First-principles data

With SevenNet-l3i5 (machine-learned potential), we obtain for BaIrF$_6$ (barium hexafluoroiridate(IV)) [R-3m] (+1.5% biaxial strain in the (11-20) plane, other dimensions held) a strain energy E$_s$ of 2.353 meV atom⁻¹ and an average in-plane stress (tensile positive) of 1.512 GPa. With DD-RSH-CAM, we obtain for SnMoO$_4$ [P2$_1$3] (+3% biaxial strain in the (001) plane) a calculated band gap of 4.9 eV. With LDA, we obtain for Sc3Li2Zn [P4/mmm] an E$_{form}$ of 0.0 eV/atom. With HSE06, we obtain for VW$_2$TaP$_4$ [C2] (remark: doubtful: it includes the strain energy of another functional's geometry) an E$_{form}$ of -0.7 eV/atom.